{"compound": "low-density a-InGaZnO4 (ρ = 5.24 g/cm³)", "system": "O atom (bonded to 2 In, 1 Ga and 1 Zn at 1.93 to 2.28 Å), pristine, quenched model 4", "method": "r2SCAN with semicore states", "remark": "such values missed their lab check; a learned potential made the glass", "quadrupole coupling C_Q of ¹⁷O [MHz]": -1.63}
{"compound": "a 2-atom Ni cluster on a free monolayer of MoS2, with one top S in 16 missing", "system": "lowest form found, unreacted with the surface", "method": "r2SCAN+rVV10", "remark": "this method missed its lab check", "energy per atom relative to the bulk metal [eV]": 1.18, "binding energy per atom against free atoms (positive if bound) [eV]": 3.67}